Computed values

HSE06 predicts that triclinic Ir2W2PO9 (#1) (close dopant pair) (remark: doubtful: it includes the strain energy of another functional's geometry) has an interaction energy of the pair (negative for attraction) of -2.250 eV.

HISS gives a slab model of the (0001) surface of Fe2Co3 (approx. thickness: 10 Å, orientation: {111} (parent cubic basis)) (remark: not the ground state) a theoretical band gap of 0.00 eV.